DFT results

We ran DFT (r2SCAN) on a Ga atom (bonded to 5 O; to 4 O without the defect; 3.62 Å from the defect) at an O vacancy (charge +2; the missing O was bonded to 3 Ga; nearest metals Ga at 2.5 Å, Ga at 2.6 Å, Ga at 2.8 Å, Zn at 3.5 Å and Ga at 3.6 Å) in amorphous In-Ga-Zn oxide (In:Ga:Zn = 1:2:1) (remark: not checked against measurements; a learned potential made the glass; includes a lasting rearrangement of the glass; without the cell's charged background, about 0.2 eV higher per unit of positive charge; with the core hole its sign may differ) and found that its initial-state Ga 1s core-level binding energy shift relative to the Ga average in the defect-free film is 0.03 eV and its initial-state Ga 1s core-level shift (CLS) from the same atom's binding energy in the pristine structure is -0.13 eV.
When a Ga atom (bonded to 5 O; to 4 O without the defect; 3.47 Å from the defect) at an O vacancy (charge +2; the missing O was bonded to 3 Ga; nearest metals Ga at 2.4 Å, Ga at 2.5 Å, Ga at 2.6 Å, Ga at 3.5 Å and Ga at 3.5 Å) in amorphous Ga2O3 is calculated with DFT (r2SCAN) (remark: not checked against measurements; a learned potential made the glass; includes a lasting rearrangement of the glass; without the cell's charged background, about 0.2 eV higher per unit of positive charge; with the core hole its sign may differ), the initial-state Ga 1s core-level binding energy shift relative to the Ga average in the defect-free film is 0.12 eV and the initial-state Ga 1s core-level shift (CLS) from the same atom's binding energy in the pristine structure is 0.21 eV.
We ran DFT (r2SCAN) on a Ga atom (neighbours O at 1.83, 1.86 and 1.92 Å; H at 1.56 Å; nearest metal Zn at 2.85 Å; 1.56 Å from the defect) at interstitial H (charge -1; as H on metal; nearest metals Ga at 1.6 Å, Zn at 2.6 Å, Zn at 2.9 Å, Zn at 3.0 Å and Zn at 3.0 Å) in amorphous 1:1:4 indium-gallium-zinc oxide (remark: not checked against measurements; a learned potential made the glass; usually not the lowest form at this charge; without the cell's charged background, about 0.2 eV higher per unit of positive charge; with the core hole its sign may differ) and found that its initial-state Ga 1s core-level binding energy shift relative to the Ga average in the defect-free film is 0.12 eV and its initial-state Ga 1s core-level shift (CLS) from the same atom's binding energy in the pristine structure is -0.16 eV.
We ran DFT (r2SCAN) on a Ga atom (bonded to 4 O; 2.33 Å from the defect) at an O vacancy holding two H (charge +2; as one H on metal and a hydroxyl; the missing O was bonded to 1 In, 1 Ga and 2 Zn; nearest metals In at 1.8 Å, Zn at 2.0 Å, Zn at 2.2 Å, Ga at 2.4 Å and Zn at 3.6 Å) in amorphous 2:1:1 indium-gallium-zinc oxide (remark: not checked against measurements; a learned potential made the glass; without the cell's charged background, about 0.2 eV higher per unit of positive charge; with the core hole its sign may differ) and found that its initial-state Ga 1s core-level binding energy shift relative to the Ga average in the defect-free film is 0.61 eV and its initial-state Ga 1s core-level shift (CLS) from the same atom's binding energy in the pristine structure is 0.37 eV.
We ran DFT (r2SCAN) on a Ga atom (neighbours O at 1.81, 1.83, 1.84 and 1.90 Å; nearest metal Zn at 3.05 Å) in amorphous 4:2:3 indium-gallium-zinc oxide (sample 1, generated by quenching, no defect introduced) (remark: not checked against measurements; a learned potential made the glass) and found that its initial-state Ga 1s core-level binding energy shift relative to the Ga average in the defect-free film is -0.34 eV.
We ran DFT (r2SCAN) on a Ga atom (neighbours O at 1.81, 1.85 and 1.86 Å; H at 1.58 Å; nearest metal Ga at 2.98 Å; 1.58 Å from the defect) at an O vacancy holding one H (charge -1; as H on metal; the missing O was bonded to 2 In and 1 Ga; nearest metals Ga at 1.7 Å, In at 2.3 Å, In at 2.4 Å, Ga at 3.1 Å and In at 3.2 Å) in In-Ga-O in the amorphous phase (In:Ga at. ratio 1:1) (remark: not checked against measurements; a learned potential made the glass; metals trap two of the electrons, and in HSE06 such forms are almost never as stable as charge +1; without the cell's charged background, about 0.2 eV higher per unit of positive charge; with the core hole its sign may differ) and found that its initial-state Ga 1s core-level binding energy shift relative to the Ga average in the defect-free film is 0.25 eV and its initial-state Ga 1s core-level shift (CLS) from the same atom's binding energy in the pristine structure is 0.22 eV.
We ran DFT (r2SCAN) on a Ga atom (bonded to 5 O; 2.66 Å from the defect) at interstitial H (charge +1; as a hydroxyl; nearest metals Ga at 2.4 Å, Ga at 2.7 Å, In at 2.7 Å, Zn at 2.8 Å and Ga at 2.9 Å) in amorphous 2:3:1 indium-gallium-zinc oxide (remark: not checked against measurements; a learned potential made the glass; without the cell's charged background, about 0.2 eV higher per unit of positive charge; with the core hole its sign may differ) and found that its initial-state Ga 1s core-level binding energy shift relative to the Ga average in the defect-free film is -0.14 eV and its initial-state Ga 1s core-level shift (CLS) from the same atom's binding energy in the pristine structure is 0.19 eV.
We ran DFT (r2SCAN) on a Ga atom (bonded to 4 O; 2.55 Å from the defect) at interstitial H (charge -1; as H on metal; nearest metals In at 1.8 Å, Ga at 1.9 Å, Ga at 2.5 Å, Ga at 2.8 Å and In at 3.8 Å) in amorphous InGaZnO4 (cooled at 3 K/ps) (remark: not checked against measurements; a learned potential made the glass; usually not the lowest form at this charge; includes a lasting rearrangement of the glass; without the cell's charged background, about 0.2 eV higher per unit of positive charge; with the core hole its sign may differ) and found that its initial-state Ga 1s core-level binding energy shift relative to the Ga average in the defect-free film is 0.02 eV and its initial-state Ga 1s core-level shift (CLS) from the same atom's binding energy in the pristine structure is -0.23 eV.
When a Ga atom (bonded to 4 O; 3.86 Å from the defect) at interstitial H (charge -1; as H on metal; nearest metals In at 1.9 Å, In at 2.0 Å, Zn at 2.8 Å, In at 2.9 Å and Ga at 3.2 Å) in amorphous In-Ga-Zn oxide (In:Ga:Zn = 1:4:1) is calculated with DFT (r2SCAN) (remark: not checked against measurements; a learned potential made the glass; usually not the lowest form at this charge; without the cell's charged background, about 0.2 eV higher per unit of positive charge; with the core hole its sign may differ), the initial-state Ga 1s core-level binding energy shift relative to the Ga average in the defect-free film is 0.02 eV and the initial-state Ga 1s core-level shift (CLS) from the same atom's binding energy in the pristine structure is -0.13 eV.
When a Ga atom (bonded to 4 O; 2.42 Å from the defect) at an O vacancy holding two H (charge 0; as two H on metals; the missing O was bonded to 2 In and 1 Ga; nearest metals In at 1.8 Å, Ga at 1.8 Å, In at 2.3 Å, Ga at 3.1 Å and Ga at 3.2 Å) in amorphous 1:3:2 indium-gallium-zinc oxide is calculated with DFT (r2SCAN) (remark: not checked against measurements; a learned potential made the glass; with the core hole its sign may differ), the initial-state Ga 1s core-level binding energy shift relative to the Ga average in the defect-free film is 0.13 eV and the initial-state Ga 1s core-level shift (CLS) from the same atom's binding energy in the pristine structure is 0.15 eV.
When a Ga atom (bonded to 4 O; 3.71 Å from the defect) at an O vacancy holding one H (charge -1; as H on metal; the missing O was bonded to 3 Ga; nearest metals Ga at 1.3 Å, Ga at 2.0 Å, Ga at 2.4 Å, Ga at 3.0 Å and Ga at 3.5 Å) in Ga-Zn-O in the amorphous phase (Ga:Zn at. ratio 5:1) is calculated with DFT (r2SCAN) (remark: not checked against measurements; a learned potential made the glass; metals trap two of the electrons, and in HSE06 such forms are almost never as stable as charge +1; without the cell's charged background, about 0.2 eV higher per unit of positive charge; with the core hole its sign may differ), the initial-state Ga 1s core-level binding energy shift relative to the Ga average in the defect-free film is -0.02 eV and the initial-state Ga 1s core-level shift (CLS) from the same atom's binding energy in the pristine structure is 0.03 eV.
We ran DFT (r2SCAN) on a Ga atom (bonded to 5 O; 3.56 Å from the defect) at an O vacancy holding one H (charge -1; as H on metal; the missing O was bonded to 3 Ga; nearest metals Ga at 2.1 Å, Ga at 2.2 Å, Ga at 2.3 Å, Ga at 3.1 Å and Ga at 3.7 Å) in In-Ga-O in the amorphous phase (In:Ga at. ratio 1:5) (remark: not checked against measurements; a learned potential made the glass; metals trap two of the electrons, and in HSE06 such forms are almost never as stable as charge +1; includes a lasting rearrangement of the glass; without the cell's charged background, about 0.2 eV higher per unit of positive charge; with the core hole its sign may differ) and found that its initial-state Ga 1s core-level binding energy shift relative to the Ga average in the defect-free film is -0.03 eV and its initial-state Ga 1s core-level shift (CLS) from the same atom's binding energy in the pristine structure is -0.21 eV.